{"formula": "quartz-type GeO₂", "case": "vacancy-Hf pair (V_O–Hf_Ge), charge +1, spin 1/2, about C1 symmetry, nucleus: O with 2 Ge at 1.73 to 1.77 Å, 1.77 Å from the atom with the most spin", "xc": "DD-PBE0 on HSE06 geometries", "remark": "this charge is never the stable one", "isotropic ¹⁷O hyperfine coupling a [MHz]": -106, "axial ¹⁷O hyperfine coupling b (A∥ = a + 2b) [MHz]": -11.9, "quadrupole coupling eQVzz/h of ¹⁷O [MHz]": -8.02, "net spin on the atom (in its Voronoi cell) [electrons]": 0.078}
{"formula": "HfSiO4", "sg": "I41/amd", "case": "Si on Hf's site next to interstitial H, charge 0, spin 1/2, about C1 symmetry, nucleus: O with 1 H at 0.98 Å, 1 Si at 1.64 Å and 1 Hf at 2.28 Å, 2.87 Å from the atom with the most spin", "xc": "r²SCAN on HSE06 geometries", "remark": "this charge is never the stable one; in a test radical the isotropic part was over 25% off the all-electron value", "isotropic ¹⁷O hyperfine coupling a [MHz]": -41.9, "axial ¹⁷O hyperfine coupling b (A∥ = a + 2b) [MHz]": -5.12}
{"formula": "monoclinic O₂Zr", "sg": "P2₁/c", "case": "Ta-Ca pair (Ta_Zr–Ca_Zr), charge 0, spin 1/2, about C1 symmetry, nucleus: O with 3 Zr at 2.04 to 2.18 Å, 2.8 Å from the atom with the most spin", "xc": "DD-PBE0 on HSE06 geometries", "remark": "this charge is never the stable one", "isotropic ¹⁷O hyperfine coupling a [MHz]": -6.66, "axial ¹⁷O hyperfine coupling b (A∥ = a + 2b) [MHz]": -7.93, "quadrupole coupling eQVzz/h of ¹⁷O [MHz]": -1.08, "net spin on the atom (in its Voronoi cell) [electrons]": 0.045}
{"formula": "quartz (O₂Si)", "sg": "P3₂21", "case": "Si-site Re, charge 0, spin 1/2, about C2 symmetry, nucleus: O with 2 Si at 1.61 Å, 4.25 Å from the atom with the most spin, mean of 2 alike", "xc": "HSE06 hybrid DFT", "isotropic ¹⁷O hyperfine coupling a [MHz]": -0.61, "axial ¹⁷O hyperfine coupling b (A∥ = a + 2b) [MHz]": -0.22, "quadrupole coupling eQVzz/h of ¹⁷O [MHz]": -5.50, "field-gradient asymmetry η": 0.20, "net spin on the atom (in its Voronoi cell) [electrons]": 0.001}
{"formula": "monoclinic Ga₂O₃", "case": "Ga-site W, charge +1, spin 1, on the Ga site with 6 O at a mean 2.00 Å, about C1 symmetry, nucleus: O with 2 Ga at 1.84 to 1.95 Å and 1 W at 2.04 Å, 2.04 Å from the atom with the most spin", "xc": "HSE06 hybrid DFT", "isotropic ¹⁷O hyperfine coupling a [MHz]": -1.67, "axial ¹⁷O hyperfine coupling b (A∥ = a + 2b) [MHz]": -3.85, "quadrupole coupling eQVzz/h of ¹⁷O [MHz]": 4.90, "field-gradient asymmetry η": 0.47, "net spin on the atom (in its Voronoi cell) [electrons]": 0.102, "net p spin on the atom (in its PAW sphere) [electrons]": 0.036}
{"formula": "hafnium oxide (HfO₂)", "sg": "Pca2₁", "case": "vacancy-Ti pair (V_O–Ti_Hf), charge -1, spin 1/2, on the O site with 4 Hf at a mean 2.18 Å, about C1 symmetry, nucleus: O with 1 Ti at 2.09 Å and 3 Hf at 2.15 to 2.27 Å, 2.09 Å from the atom with the most spin", "xc": "PBEsol on HSE06 geometries", "remark": "the electron may be partly the host's own", "isotropic ¹⁷O hyperfine coupling a [MHz]": 2.38, "axial ¹⁷O hyperfine coupling b (A∥ = a + 2b) [MHz]": -1.91, "net spin on the atom (in its Voronoi cell) [electrons]": 0.016}
{"formula": "hafnium zirconium oxide (HfZrO₄)", "sg": "Pc", "case": "N-Ga pair (N_O–Ga_Hf), polar orthorhombic phase, Hf and Zr in alternate (001) planes, charge +1, spin 1/2, on the O site with 2 Hf and 1 Zr at a mean 2.11 Å, about C1 symmetry, nucleus: O with 2 Zr at 1.97 to 2.04 Å, 2.79 Å from the atom with the most spin", "xc": "HSE06 hybrid DFT", "isotropic ¹⁷O hyperfine coupling a [MHz]": -5.54, "axial ¹⁷O hyperfine coupling b (A∥ = a + 2b) [MHz]": -3.15, "quadrupole coupling eQVzz/h of ¹⁷O [MHz]": -1.04, "field-gradient asymmetry η": 0.79, "net spin on the atom (in its Voronoi cell) [electrons]": 0.017, "net s spin on the atom (in its PAW sphere) [electrons]": 0.001}
{"formula": "MgO", "sg": "Fm-3m", "case": "Ga on Mg's site next to a vacancy of Mg, charge +2, spin 3/2, about C2v symmetry, nucleus: O with 6 Mg at 2.09 to 2.14 Å, 5.12 Å from the atom with the most spin, mean of 2 alike", "xc": "r²SCAN on HSE06 geometries", "remark": "in a test radical the isotropic part was over 25% off the all-electron value", "isotropic ¹⁷O hyperfine coupling a [MHz]": -1.63, "axial ¹⁷O hyperfine coupling b (A∥ = a + 2b) [MHz]": -2.34}
{"formula": "θ-Al₂O₃", "sg": "C2/m", "case": "vacancy-F pair (V_O–F_O), charge 0, spin 1/2, on the O site with 3 Al at a mean 1.83 Å and the O site with 3 Al at a mean 1.79 Å, about C1 symmetry, nucleus: O with 3 Al at 1.78 to 1.84 Å, 3.39 Å from the atom with the most spin", "xc": "r²SCAN on HSE06 geometries", "remark": "in a test radical the isotropic part was over 25% off the all-electron value", "isotropic ¹⁷O hyperfine coupling a [MHz]": -46.3, "axial ¹⁷O hyperfine coupling b (A∥ = a + 2b) [MHz]": -4.14}
{"formula": "cassiterite (O₂Sn)", "case": "vacancy-Ta pair (V_Sn–Ta_Sn), charge -2, spin 1/2, about C1 symmetry, nucleus: O with 2 Sn at 2.07 to 2.10 Å, with the most spin", "xc": "r²SCAN on HSE06 geometries", "remark": "in a test radical the isotropic part was over 25% off the all-electron value", "isotropic ¹⁷O hyperfine coupling a [MHz]": -100, "axial ¹⁷O hyperfine coupling b (A∥ = a + 2b) [MHz]": -125}
{"formula": "zinc oxide (ZnO)", "case": "vacancy-Ag pair (V_O–Ag_Zn), charge 0, spin 1/2, about Cs symmetry, nucleus: O with 4 Zn at 1.94 to 2.01 Å, 4.06 Å from the atom with the most spin, mean of 2 alike", "xc": "DD-PBE0 on HSE06 geometries", "remark": "this charge is never the stable one", "isotropic ¹⁷O hyperfine coupling a [MHz]": -13.4, "axial ¹⁷O hyperfine coupling b (A∥ = a + 2b) [MHz]": -4.41, "quadrupole coupling eQVzz/h of ¹⁷O [MHz]": -0.81, "net spin on the atom (in its Voronoi cell) [electrons]": 0.027}
{"formula": "tetragonal O₃SrTi", "sg": "I4/mcm", "case": "Ti-site Os, charge +2, spin 1, about C1 symmetry, nucleus: O with 1 Os at 1.96 Å, 1 Ti at 1.98 Å and 2 Sr at 2.74 to 2.75 Å, 1.96 Å from the atom with the most spin", "xc": "PBEsol on HSE06 geometries", "remark": "some of the distortion may be the host's own", "isotropic ¹⁷O hyperfine coupling a [MHz]": 0.42, "axial ¹⁷O hyperfine coupling b (A∥ = a + 2b) [MHz]": 3.81, "quadrupole coupling eQVzz/h of ¹⁷O [MHz]": -3.68, "net spin on the atom (in its Voronoi cell) [electrons]": 0.112}
{"formula": "zircon (O₄SiZr)", "case": "H-F pair (Hᵢ–F_O), charge +1, spin 1/2, about C1 symmetry, nucleus: O with 1 Si at 1.61 Å and 2 Zr at 2.21 to 2.23 Å, 2.21 Å from the atom with the most spin", "xc": "r²SCAN on HSE06 geometries", "remark": "this charge is never the stable one; in a test radical the isotropic part was over 25% off the all-electron value", "isotropic ¹⁷O hyperfine coupling a [MHz]": -0.03, "axial ¹⁷O hyperfine coupling b (A∥ = a + 2b) [MHz]": -1.21}
{"formula": "hexagonal La2O3", "sg": "P-3m1", "case": "Hf on La's site next to a vacancy of O, charge -3, spin 1, on the O site with 4 La at a mean 2.39 Å, about Cs symmetry, nucleus: O with 1 Hf at 2.04 Å and 3 La at 2.43 to 2.61 Å, 2.61 Å from the atom with the most spin", "xc": "PBEsol on HSE06 geometries", "remark": "the ground state is unsure", "isotropic ¹⁷O hyperfine coupling a [MHz]": -0.82, "axial ¹⁷O hyperfine coupling b (A∥ = a + 2b) [MHz]": -1.67, "net spin on the atom (in its Voronoi cell) [electrons]": 0.079}
{"formula": "rutile O₂Ti", "sg": "P4₂/mnm", "case": "O monovacancy, charge 0, spin 1, about C1 symmetry, nucleus: O with 3 Ti at 1.75 to 2.03 Å, 7.2 Å from the atom with the most spin", "xc": "r²SCAN on HSE06 geometries", "remark": "in a test radical the isotropic part was over 25% off the all-electron value", "isotropic ¹⁷O hyperfine coupling a [MHz]": 1.87, "axial ¹⁷O hyperfine coupling b (A∥ = a + 2b) [MHz]": -0.85}